{"formula": "ordered Ba1.5Sr1.5SbN", "sg": "P63/mmc, no. 194", "xc": "r2SCAN+rVV10", "cell volume per atom [Å³/atom]": 30.0}
{"formula": "V6O11F", "sg": "P1, no. 1", "xc": "r2SCAN+U", "principal component of the electric field gradient at the fluorine site [×10²¹ V/m²]": -7.79, "F-site field-gradient asymmetry parameter": 0.40}
{"formula": "VRuIr", "sg": "Cmcm, no. 63", "xc": "r2SCAN", "n(V 3d) per atom summed over filled states": 3.9, "V 3d-band center vs. EF (occupied states) [eV]": -1.95, "n(Ru 4d) per atom summed over filled states": 7.2, "Ru 4d-band center vs. EF (occupied states) [eV]": -3.02, "n(Ir 5d) per atom summed over filled states": 7.9, "Ir 5d-band center vs. EF (occupied states) [eV]": -3.66}
{"formula": "Ba6Sb2PS", "sg": "P21/c", "xc": "r2SCAN+rVV10", "principal component of the electric field gradient at the antimony site [×10²¹ V/m²]": -5.44, "Sb-site field-gradient asymmetry parameter": 0.69, "abs(CQ) for Sb [MHz]": 71.4, "highest Sb NQR frequency [MHz]": 19.9, "principal component of the electric field gradient at the phosphorus site [×10²¹ V/m²]": 1.50, "P-site field-gradient asymmetry parameter": 0.91}
{"formula": "Zr3RhO", "sg": "Cmcm, no. 63", "xc": "r2SCAN", "real part of the dielectric constant at a wavelength of 633 nm": -0.85, "imaginary relative permittivity (2nk) at 633 nm": 20}
{"formula": "NbVO4", "sg": "I41md, no. 109", "xc": "r2SCAN+U", "average spin moment per V atom including induced moments [μB]": 2}
{"formula": "YMo2Si2C", "sg": "P4/mmm", "xc": "r2SCAN", "absorptive part of the interband relative permittivity at 3 eV": 16, "absorptive part of the interband relative permittivity at 5 eV": 10}
{"formula": "LaYGa2", "sg": "Fm-3m", "xc": "r2SCAN", "absorptive part of the interband relative permittivity at 0.5 eV": 4.1, "absorptive part of the interband relative permittivity at 0.75 eV": 15, "absorptive part of the interband relative permittivity at 1 eV": 25, "absorptive part of the interband relative permittivity at 1.25 eV": 54, "absorptive part of the interband relative permittivity at 1.5 eV": 44, "absorptive part of the interband relative permittivity at 2 eV": 27}
{"formula": "CoIr", "sg": "R-3m, no. 166", "xc": "r2SCAN", "Bader partial charge averaged over Co sites [e]": 0.40, "Bader partial charge averaged over Ir sites [e]": -0.40}
{"formula": "Sc3GaC", "sg": "Pm-3m, no. 221", "xc": "r2SCAN", "real part of the dielectric constant at a wavelength of 633 nm": 14, "imaginary relative permittivity (2nk) at 633 nm": 14}
{"formula": "K3VTe4", "sg": "I-43m, no. 217", "xc": "r2SCAN+rVV10", "computed band gap Eg [eV]": 0.71}
{"formula": "ScIrH3", "sg": "Cmcm", "xc": "r2SCAN", "dNN(Ir–H) [Å]": 1.65, "dNN(Sc–H) [Å]": 2.25}
{"formula": "AgZn3Ga12", "sg": "C2/m, no. 12", "xc": "r2SCAN", "unscreened Drude ħω_p [eV]": 8.28, "minimum unscreened plasma energy over polarizations [eV]": 7.85, "lowest volume plasmon energy Ep [eV]": 13.48, "plasmonic FOM (−Re ε/Im ε) at 633 nm": 1.8, "solar-weighted absorptance of an optically thick sample [%]": 11, "light transmittance τv of a 10 nm layer [%]": 11}
{"formula": "La2AlSn2", "sg": "C2/m, no. 12", "xc": "r2SCAN", "spectral reflectance R(λ) at 450 nm [%]": 48, "spectral reflectance R(λ) at 550 nm [%]": 48, "spectral reflectance R(λ) at 633 nm [%]": 50, "spectral reflectance R(λ) at 650 nm [%]": 50}
{"formula": "Cu2ScTe3", "sg": "P21/m, no. 11", "xc": "r2SCAN+rVV10", "principal component of the electric field gradient at the scandium site [×10²¹ V/m²]": 0.28, "Sc-site field-gradient asymmetry parameter": 0.77, "abs(CQ) for Sc [MHz]": 1.46, "highest Sc NQR frequency [MHz]": 0.293}
{"formula": "Ag2SiTe3", "sg": "P21/c, no. 14", "xc": "r2SCAN+rVV10", "principal component of the electric field gradient at the silicon site [×10²¹ V/m²]": -1.59, "Si-site field-gradient asymmetry parameter": 0.57}